Ga₄AlBN₆ (P3m1, No. 156) was studied in MGGAC, where its electron effective mass equals 0.25 m_0.
Mg₂YSbO₆ (R3, No. 146) (+1.2% shear deformation between [0001] and [11̄00]) was studied in r²SCAN, where its electron effective mass equals 0.46 m_0.
Within rev-vdW-DF2, β-GaS (P63/mmc) is found to have an electron effective mass of 0.18 m_0.
Within WC, In2NbSbO8 (P2) is found to have an electron effective mass of 0.36 m_0.
Mg2CoAs2O8 (P-1) was studied in PBEsol (remark: doubtful), where its electron effective mass equals 5.58 m_0.
Within r²SCAN, ordered Sc₀.₂Al₀.₈N (Imm2, No. 44) is found to have an electron effective mass of 0.56 m_0.
ordered Mg₀.₂Cd₀.₈S₀.₆Te₀.₄ (R3m, No. 160) was studied in r²SCAN, where its electron effective mass equals 0.16 m_0.
As measured, CuAlS2 (I-42d) has an electron mass of 0.12 m_e (single crystal, exciton reflectivity analysis). Within PBEsol+D3, CuAlS2 (P42/m) is found to have an electron effective mass of 0.57 m_0.
Within WC, HgIn₂PbI₃Cl (P1̄, No. 2) (P1-type order, 47% pairs of dissimilar atoms) is found to have an electron effective mass of 0.28 m_0.
When unstrained Nb2O5 (phase not stated) is measured, the electron mass is 3 m_e (density-of-states). Within r²SCAN, N-diniobium pentoxide (C2/m, No. 12) ((100) in-plane biaxial strain of +3%, no out-of-plane cell relaxation) is found to have an electron effective mass of 0.74 m_0.
Ca₃SeTe₂ (P3̄m1, No. 164) (constrained to the Ca₃STe₂ lattice) was studied in LDA, where its electron effective mass equals 0.35 m_0.
Within r²SCAN, Sr₄Li₃AgTe₄F₄ (I4̄2m, No. 121) (uniaxial strain ε = -3% along [110]) is found to have an electron effective mass of 0.35 m_0.
CsAgCdS₂ (P2/c, No. 13) was studied in OFR2, where its electron effective mass equals 0.36 m_0.
Within PBEsol, ordered Ga₀.₈Al₀.₂P₀.₄As₀.₆ (Imm2, No. 44) (-1.2% (010) biaxial strain) is found to have an electron effective mass of 0.13 m_0.
HgBr3 (C2) was studied in LDA, where its electron effective mass equals 0.48 m_0.
Within r²SCAN, LaAu₂ScO₄ (C2/m, No. 12) is found to have an electron effective mass of 0.43 m_0.
C₁₆H₁₀CdN₄S₄ (C2, No. 5) was studied in rVV10 (remark: doubtful), where its electron effective mass equals 1.05 m_0.
elemental bromine (Cmce, No. 64) was studied in LDA, where its electron effective mass equals 1.19 m_0.
MgAg₂SiSe₄ (I4̄2m, No. 121) was studied in PBEsol, where its electron effective mass equals 0.11 m_0.
MgBe₃Se₄ (P4̄3m, No. 215) (-1.5% (001) biaxial strain) was studied in HSE06, where its electron effective mass equals 0.40 m_0.
InB₆As₇ (R3, No. 146) was studied in PBEsol+D3, where its electron effective mass equals 0.32 m_0.
YHCl₂ (P6₃/mmc, No. 194) was studied in LDA (VWN), where its electron effective mass equals 0.74 m_0.
NaMgYI₆ (P312, No. 149) (constrained to the NaMgBiI₆ lattice) was studied in PBEsol, where its electron effective mass equals 0.61 m_0.
Within HISS, C₁₃H₁₀N₄O₅ (C2, No. 5) is found to have an electron effective mass of 3.36 m_0.